Simulation summary

[r²SCAN] cubic spinel zinc indium sulfide, (100) surface plane, terminated by half a layer of Zn over In₂S₄, from the bulk band edges: ionization potential (IP) = 6.40 eV
[r²SCAN] VFe₄AlSi₂ (vanadium iron aluminum silicide) [R3̄m], (112̄0) surface plane, terminated by VFe₄AlSi₂ over VFe₄AlSi₂: mean in-plane tensile surface stress = 3.6 N/m